bixbyite In2O3 [Ia-3], indium-site lithium (Li(In)), C2-symmetry In site, charge +1, N↑ − N↓ = 1, free carriers not scattering phonons / PBEsol (partly with r2SCAN force constants) + T-matrix and Boltzmann transport (remark: the same calculation in r2SCAN missed its lab check on dopants that give free carriers; the defect's scattering is probably a little low; leaves out scattering by the defect's spin or reorientation) / threshold defect concentration (lowering the lattice thermal conductivity at 300 K by 10%): 2.1e+19 cm⁻³ / threshold defect concentration (lowering the lattice thermal conductivity at 300 K by 50%): 3.4e+20 cm⁻³
4H-SiC [P63mc], Ir on C's site, 4H polytype, quasi-cubic (k) C site, charge -1, Ir relaxed off the site, no free-carrier scattering, averaged over directions / PBEsol (partly with r2SCAN force constants) + T-matrix and Boltzmann transport (remark: the same calculation in r2SCAN missed its lab check on dopants that give free carriers; the defect's scattering is probably a little low; from a small supercell, whose images affect the defect strongly) / threshold defect concentration (lowering the lattice thermal conductivity at 300 K by 10%): 7.7e+17 cm⁻³ / threshold defect concentration (lowering the lattice thermal conductivity at 300 K by 50%): 2e+19 cm⁻³
AlSb, interstitial iron atom (Fe(i)), charge q = 0, 2S = 2 / r2SCAN + T-matrix and Boltzmann transport (remark: this method missed its lab check; leaves out scattering by the defect's spin or reorientation) / threshold defect concentration (lowering the lattice thermal conductivity at 300 K by 10%): 7.4e+18 cm⁻³ / threshold defect concentration (lowering the lattice thermal conductivity at 300 K by 50%): 1.3e+20 cm⁻³
c-BN, boron-site zirconium (Zr(B)), charge state q = 0, spin S = 1/2 / r2SCAN + T-matrix and Boltzmann transport (remark: this method missed its lab check; leaves out scattering by the defect's spin or reorientation; the force constants are rough) / threshold defect concentration (lowering the lattice thermal conductivity at 300 K by 10%): 2.1e+18 cm⁻³ / threshold defect concentration (lowering the lattice thermal conductivity at 300 K by 50%): 3.5e+19 cm⁻³
rutile GeO2, germanium-site tungsten (W(Ge)), q = +2, w/o free-carrier scattering, directional avg. / PBEsol (partly with r2SCAN force constants) + T-matrix and Boltzmann transport (remark: the same calculation in r2SCAN missed its lab check on dopants that give free carriers; the defect's scattering is probably a little low; rough, as a distortion around the defect is nearly unstable) / threshold defect concentration (lowering the lattice thermal conductivity at 300 K by 10%): 2.1e+19 cm⁻³ / threshold defect concentration (lowering the lattice thermal conductivity at 300 K by 50%): 2.9e+20 cm⁻³
AlN, aluminum-site chromium (Cr(Al)), zero charge, 3 unpaired e⁻, directional avg. / PBEsol (partly with r2SCAN force constants) + T-matrix and Boltzmann transport (remark: the same calculation in r2SCAN missed its lab check; leaves out scattering by the defect's spin or reorientation; from a small supercell, whose images affect the defect strongly; the force constants are rough; sensitive to a small gap between the defect's levels) / threshold defect concentration (lowering the lattice thermal conductivity at 300 K by 10%): 2.9e+18 cm⁻³ / threshold defect concentration (lowering the lattice thermal conductivity at 300 K by 50%): 5e+19 cm⁻³
diamond cubic Si [Fd-3m], Ir on Si's site, charge -1, no free-carrier scattering / r2SCAN + T-matrix and Boltzmann transport (remark: this method missed its lab check on dopants that give free carriers; rough, as its electronic state depends on the k-points) / threshold defect concentration (lowering the lattice thermal conductivity at 300 K by 10%): 5.2e+17 cm⁻³ / threshold defect concentration (lowering the lattice thermal conductivity at 300 K by 50%): 1.6e+19 cm⁻³
ZnO, zinc-site chromium (Cr(Zn)), charge state +2, 2 unpaired electrons, free-carrier scattering neglected, directionally averaged / HSE06 (partly with r2SCAN force constants) + T-matrix and Boltzmann transport (remark: the same calculation in r2SCAN missed its lab check on dopants that give free carriers; the defect's scattering is probably a little low; leaves out scattering by the defect's spin or reorientation) / threshold defect concentration (lowering the lattice thermal conductivity at 300 K by 10%): 2.8e+19 cm⁻³ / threshold defect concentration (lowering the lattice thermal conductivity at 300 K by 50%): 4.3e+20 cm⁻³
InAs, indium-site cobalt (Co(In)), charge state -1, 3 unpaired electrons, free-carrier scattering neglected / PBEsol (partly with r2SCAN force constants) + T-matrix and Boltzmann transport (remark: the same calculation in r2SCAN missed its lab check on dopants that give free carriers; the defect's scattering is probably a little low; leaves out scattering by the defect's spin or reorientation; the host's gap nearly or wholly closes in this functional) / threshold defect concentration (lowering the lattice thermal conductivity at 300 K by 10%): 2.7e+19 cm⁻³ / threshold defect concentration (lowering the lattice thermal conductivity at 300 K by 50%): 4.8e+20 cm⁻³
GaAs, gallium-site tantalum (Ta(Ga)), charge state +1, 1 unpaired electron, free-carrier scattering neglected / r2SCAN + T-matrix and Boltzmann transport (remark: this method missed its lab check on dopants that give free carriers; the defect's scattering is probably a little low; leaves out scattering by the defect's spin or reorientation; the force constants are rough; sensitive to a small gap between the defect's levels) / threshold defect concentration (lowering the lattice thermal conductivity at 300 K by 10%): 4.1e+18 cm⁻³ / threshold defect concentration (lowering the lattice thermal conductivity at 300 K by 50%): 7.9e+19 cm⁻³
wurtzite GaN [P63mc], Nb on Ga's site, charge +1, 1 unpaired electron, no free-carrier scattering, averaged over directions / r2SCAN + T-matrix and Boltzmann transport (remark: this method missed its lab check on dopants that give free carriers; the defect's scattering is probably a little low; leaves out scattering by the defect's spin or reorientation) / threshold defect concentration (lowering the lattice thermal conductivity at 300 K by 10%): 3.8e+18 cm⁻³ / threshold defect concentration (lowering the lattice thermal conductivity at 300 K by 50%): 6.8e+19 cm⁻³
GaP, interstitial arsenic atom (As(i)), q = -1, without phonon-carrier scattering / PBEsol (partly with r2SCAN force constants) + T-matrix and Boltzmann transport (remark: the same calculation in r2SCAN missed its lab check on dopants that give free carriers; the defect's scattering is probably a little low; from a small supercell, whose images affect the defect strongly) / threshold defect concentration (lowering the lattice thermal conductivity at 300 K by 10%): 5.6e+17 cm⁻³ / threshold defect concentration (lowering the lattice thermal conductivity at 300 K by 50%): 1e+19 cm⁻³